Simulation summary

1. gaseous Si(iPr)3⁻, singlet, anion of: triisopropylsilicon: ωB97X-D3(BJ) Si Hirshfeld charge -0.08 e, least positive Hirshfeld charge on one isopropyl ligand -0.31 e, most positive Hirshfeld charge on one isopropyl ligand -0.30 e
2. polar orthorhombic (Pca21) ZrO2 with Ge on 3.12% of the cation sites, stress-free, one quasi-random Zr31GeO64 cell: r2SCAN meta-GGA (remark: not checked against measurements) unit-cell parameter a 5.299 Å, unit-cell parameter b 5.062 Å, c-axis length 5.090 Å
3. the reaction MoCpCl2* → MoCpCl* + Cl* on Mo(110): harmonic transition-state theory on RPBE//rev-vdW-DF2 (remark: the saddle has no imaginary mode on a rigid slab; the saddle is mainly another motion than the bond's breaking) lg(k_fwd/s⁻¹) at 200 °C 10.1, lg(k_fwd/s⁻¹) at 300 °C 10.4, lg(k_fwd/s⁻¹) at 400 °C 10.6, log10 of the reverse reaction rate per site in s⁻¹ at unit coverages and 300 °C 5.9
4. one CO molecule on free-standing monolayer h-BN with a four-atom hole (one N and its three neighbours) whose 6 rim atoms are replaced by O: transition-state theory on HSE06-D3(BJ) on r2SCAN+rVV10 geometries (remark: not checked against measurements; rough, by a factor of ten or more; no tunnelling) log10 of the number of permeation-barrier crossings per pore per second from feed gas at 1 bar and 25 °C -8.2, log10 of the number of permeation-barrier crossings per pore per second from feed gas at 1 bar and 400 °C -1.0
5. SiH3(NEt2) adsorbed on α-cristobalite SiO2(101) with 4.9 single silanols per nm², 0.61 intact molecules per nm²: HSE06-D3//r2SCAN+rVV10 (remark: the same calculation in r2SCAN+rVV10 missed its lab check) adsorption energy (negative if bound) -0.89 eV
6. amorphous In-Ga-Zn oxide (In:Ga:Zn = 10:1:1), Zn atom (bonded to 5 O; 3.30 Å from the defect) at interstitial H (charge -1; as H on metal; nearest metals In at 1.9 Å, In at 2.0 Å, Ga at 2.8 Å, Ga at 3.0 Å and In at 3.1 Å): r2SCAN meta-GGA (remark: not checked against measurements; a learned potential made the glass; usually not the lowest form at this charge; without the cell's charged background, about 0.2 eV higher per unit of positive charge; with the core hole its sign may differ) initial-state Zn 1s core-level binding energy shift relative to the Zn average in the defect-free film -0.60 eV, initial-state contribution to the Zn 1s binding energy shift, referenced to the same atom with no defect present -0.11 eV
7. the gas-phase dissociative electron attachment e⁻ + styrene → C8H7⁻ (SMILES [CH]=Cc1ccccc1) + H: ωB97M-V//ωB97X-D3(BJ) (remark: not checked against measurements) thermochemical reaction threshold ΔE(0 K) 3.46 eV
8. ordered Hf0.5Zr0.5O2 [Pc, no. 7], hafnium-site copper, polar orthorhombic phase, Hf and Zr in alternate (001) planes, charge 0, spin 3/2, about C1 symmetry, nucleus: Zr with 7 O at 2.03 to 2.29 Å, 3.62 Å from the atom with the most spin: r2SCAN on HSE06 geometries (remark: hardly checked against measurements for such a metal; a lower, rearranged state exists; the isotropic part is numerically unsure by about 3 MHz; the isotropic part lacks core polarization; in a test radical the isotropic part was over 25% off the all-electron value) ⁹¹Zr isotropic hyperfine coupling constant -3.31 MHz
9. TiSi2 [Fddd], randomly placed B atoms on Si sites, 6.2 per 100 lattice sites, or 9% of the Si sites: DFT (PBEsol) typical nearest-neighbour B–B separation 3.45 Å, typical nearest-neighbor distance from B to Ti 2.43 Å, typical nearest-neighbor distance from B to Si 2.30 Å, typical nearest-neighbour Ti–Ti separation 3.10 Å, typical nearest-neighbor distance from Ti to Si 2.50 Å, typical nearest-neighbour Si–Si separation 2.50 Å
10. the reaction AlH3(N(CH3)3)* → AlH3* + N(CH3)3* on Al/Ni-terminated NiAl(110) precovered with 1.2 acac per nm², 1.64 nm² cell, acac: acetylacetonate: optB88-vdW//rev-vdW-DF2 (remark: the same calculation in rev-vdW-DF2 missed its lab check on clean surfaces' barriers; only an estimate, as no saddle converged; the clean surface's cell may differ in width; the clean surface's value is doubtful) coverage-induced shift of the transition-state energy from its clean-surface value, both relative to the gas phase -0.12 eV
11. rutile TiO2/GeO2 (100) superlattice, 7/1 cation-layer period, stress-free, P2/m symmetry, axes of the parent rutile cell: DFT-LDA (remark: not checked against measurements) cell parameter a 4.539 Å, b lattice parameter 4.533 Å, cell length c 2.909 Å, V_cell/Z 29.93 Å3, maximum angular distortion of the unit cell from 90° 0.1 °
12. amorphous InGaZnO4 generated with a cooling rate of 270 K/ps, In atom (neighbours O at 2.05, 2.10, 2.14, 2.16, 2.41 and 2.60 Å; nearest metal Zn at 2.91 Å; 3.26 Å from the defect) at interstitial H (charge +1; as a hydroxyl; nearest metals Zn at 2.3 Å, In at 2.5 Å, Zn at 2.8 Å, In at 2.9 Å and Zn at 3.1 Å): r2SCAN meta-GGA (remark: not checked against measurements; a learned potential made the glass; without the cell's charged background, about 0.2 eV higher per unit of positive charge; with the core hole its sign may differ) initial-state In 1s core-level binding energy shift relative to the In average in the defect-free film 0.25 eV, initial-state contribution to the In 1s binding energy shift, referenced to the same atom with no defect present 0.41 eV